At the ωB97M-V//ωB97X-D3(BJ) level, the gas-phase dissociative electron attachment e⁻ + SnH3(OSiMe3) → SnH2(OSiMe3)⁻ + H (remark: not checked against measurements) shows a thermodynamic threshold (T = 0 K) of 0.80 eV. At the CCSD(T)//ωB97X-D3(BJ) level, the gas-phase ion-pair formation e⁻ + SiH(NMe2) → Si(NMe2)⁺ + H⁻ + e⁻ (remark: not checked against measurements) shows a thermodynamic threshold (T = 0 K) of 8.90 eV. According to CCSD(T)//ωB97X-D3(BJ), the gas-phase dissociative ionization e⁻ + CFCl2 → CCl2⁺ + F + 2 e⁻ (remark: not checked against measurements) has a thermodynamic threshold (T = 0 K) of 13.31 eV. At the B2GP-PLYP-D3(BJ)//ωB97X-D3(BJ) level, the gas-phase dissociative electron attachment e⁻ + Sc(OMe)2 → Sc(OMe)⁻ + OCH3 (remark: not checked against measurements) shows a thermodynamic threshold (T = 0 K) of 4.39 eV. At the CCSD(T)//ωB97X-D3(BJ) level, the formation of the OsCl3⁺/Cl⁻ ion pair in electron collisions with free OsCl4 molecules (remark: not checked against measurements; a ground state's spin is unsure) shows a thermodynamic threshold (T = 0 K) of 8.02 eV. According to PBE0-D3(BJ)//ωB97X-D3(BJ), the gas-phase dissociative electron attachment e⁻ + MnH(CO)4 → MnH(CO)3⁻ + CO (remark: not checked against measurements; the double hybrid and the other functionals disagree) has a thermodynamic threshold (T = 0 K) of -0.22 eV. At the B2GP-PLYP-D3(BJ)//ωB97X-D3(BJ) level, the gas-phase DEA channel GeH(CF3) + e⁻ → GeH + CF3⁻ (remark: not checked against measurements) shows a thermodynamic threshold (T = 0 K) of 0.99 eV. At the B2GP-PLYP-D3(BJ)//ωB97X-D3(BJ) level, the gas-phase dissociative ionization e⁻ + ZnH(hmds) → Zn(hmds) + H⁺ + 2 e⁻ (hmds: bis(trimethylsilyl)amido) (remark: not checked against measurements) shows a thermodynamic threshold (T = 0 K) of 16.98 eV.